Computed values

At the r2SCAN+rVV10 level, Cr₂TiO₈ (space group C2/c) shows an electron density of states mass of 8.3 m_e, an effective density of conduction states at 300 K of 6e+20 per cm³, a distance to the next conduction band of 0.10 eV, a hole mass of 14 m_e, a hole density of states mass of 22 m_e and an effective density of valence states at 300 K of 2.7e+21 per cm³.

At the DFT (r2SCAN) level, Pb₂CdNpO₆ (space group P2₁/c) shows an electron density of states mass of 5.6 m_e, an effective density of conduction states at 300 K of 3.3e+20 per cm³, a distance to the next conduction band of its spin of 0.03 eV, a hole density of states mass of 23 m_e, an effective density of valence states at 300 K of 2.8e+21 per cm³ and a distance to the next valence band of its spin of 0.24 eV.

At the DFT (r2SCAN) level, RbPH2 (space group C2/c) shows an electron density of states mass of 0.86 m_e, an effective density of conduction states at 300 K of 2e+19 per cm³, a distance to the next conduction band of 0.02 eV, a hole mass of 0.88 m_e, a hole density of states mass of 1.1 m_e and an effective density of valence states at 300 K of 2.9e+19 per cm³.

At the r2SCAN+rVV10 level, CsK3Br4 (space group Cmmm) shows an electron density of states mass of 0.39 m_e, an effective density of conduction states at 300 K of 6e+18 per cm³, a distance to the next conduction band of 0.86 eV, a hole mass of 3.2 m_e, a hole density of states mass of 4.4 m_e and an effective density of valence states at 300 K of 2.3e+20 per cm³.